{"compound": "LuFrS2", "space_group": "P6_3/mmc, no. 194", "method": "DFT-HSE06", "calculated minimum direct band gap [eV]": 3.303}
{"compound": "Pb2SnS3", "system": "(100) film, about 8 Å thick ({110} on the underlying cubic axes), with Zn for the outermost Pb", "method": "vdW-DF-cx", "ionisation energy [eV]": 4.90}